Computed values

formula & symmetry & case & theory & remark & theoretical band gap [eV] \\
\hline
tetragonal GdAgSe2 & I41md, tetragonal & at 6 GPa & HSE12 & - & 1.1 \\
cubic Rn & Im-3m, cubic & - & HSE06+D3 & - & 6.1 \\
tetragonal PdInSn4 & P4/mmm, tetragonal & - & SCAN+rVV10 & - & 0.0 \\
tetragonal Rh5TlAl4 & P4/mmm, tetragonal & - & HSE12s & - & 0.0 \\
trigonal InSb4Se7 & P-3m1, trigonal & on the lattice of InSb4Te7 & rev-vdW-DF2 & - & 0.0 \\
tetragonal Ba2AgSbO6 & I4/m, tetragonal & -1.2% uniaxial strain along [001] & DFT-PBEsol & - & 0.8 \\
hexagonal silicon pyrophosphate (SiP2O7) & P63/m, hexagonal & +2% biaxial strain in the (0001) plane & DFT (LDA) & - & 5.8 \\
Pb7Bi2 & P-31m & -2.4% biaxial strain in the (0001) plane, other dimensions held & optB88-vdW & - & 0.0 \\
orthorhombic AuCuTe & Cmcm, orthorhombic & - & HSE03 & - & 0.0 \\
rhombohedral Fe2Co2Pd3 & R3m, rhombohedral & +2.4% biaxial strain in the (0001) plane & hybrid DFT (HSE06) & - & 0.0 \\
tetragonal BaCu2Ga2 & P4/nmm, tetragonal & - & HSE12 & - & 0.0 \\
RbAmO2F2 & R-3m & +2.25% biaxial strain in the (11-20) plane & hybrid DFT (HSE06) & doubtful & 2.8 \\